* amorphous Si3N4 with 4.3 NH2 and 4.3 NH per nm², carrying the product of N-H* + Ru(acac)3 → N-Ru(acac)2* + Hacac, reaction Ru(acac)2* + H2 → RuH(acac)* + Hacac, 10 Pa gas pressure, 2.33 nm² cell: transition-state theory on r2SCAN+rVV10 (remark: not checked against measurements; a higher saddle may lie on the way; an approximate top, which may be no true saddle; its edge-sharing tetrahedra may be unusually reactive; one patch of a glass that a learned potential made; the slab has a lower form) activation energy of the reaction from the adsorbed state, from the local Arrhenius slope at 250 °C 1.17 eV, log10(A / s⁻¹) for the reaction from the adsorbed state at 250 °C 10.1, common logarithm of the forward reaction rate coefficient (per second, from the adsorbed state) at 250 °C -1.2, log10 of the reverse rate constant in s⁻¹ at 250 °C 8.7, log10 of the reactive sticking coefficient at 250 °C -15.8